First-principles data

crystal  system  functional  remark  q (E_VBM ≤ E_F ≤ E_CBM, Si0.5Ge0.5) [e]
Ge dangling bond (backed by two Si and one Ge) with added OH near the interface of SiO2 on relaxed Si0.5Ge0.5(001)  in the Si0.5Ge0.5, 0.9 Å away from interface 1  HISS  one site in one model; shallow levels aren't counted; a lower structure may be missing  0.00